Calculated properties

1. BeZn₂Se₃ (space group Imm2, #44): hybrid DFT (HSE06) calculated least direct gap 3.16 eV
2. NdAlO3 (space group R-3c): hybrid DFT (HSE06) (remark: 4f levels left out) calculated least direct gap 5.78 eV, calculated band gap with spin-orbit coupling 5.70 eV